Calculated properties

- (101) surface of α-cristobalite SiO₂ with 4.9 Q³ silanols per nm², reaction O-Ge(OEt)3* + NH3 → O-Ge(NH2)(OEt)2* + EtOH (co-reactant's ligand exchange; following O-H* + Ge(OEt)4 → O-Ge(OEt)3* + EtOH; the grafted Ge is bonded to one O of the surface), cell area 1.63 nm²: HSE06-D3(BJ)//r2SCAN+rVV10 with a CCSD(T) cluster correction (remark: r2SCAN+rVV10 missed its lab check on barriers; a higher saddle may lie on the way) activation barrier (from the adsorbed state) 1.05 eV, transition-state energy (relative to the separated reactants) 0.31 eV, reverse barrier (from the adsorbed products) 0.59 eV, overall barrier (largest rise from any state to a later one, desorption included) 1.28 eV